Simulation summary

[GGA-PBEsol] MgIn2 [C2/m], neutral Mg-on-In antisite, 27-atom cell: mean outward NN displacement Δr around the defect = -0.016 Å, largest displacement magnitude among host-lattice atoms = 0.165 Å
[HSE06@PBE] SrMg2Bi2 [P-3m1, #164], (11-20) surface plane, film 4.8 angstroms in thickness: VBM depth below vacuum = 4.7 eV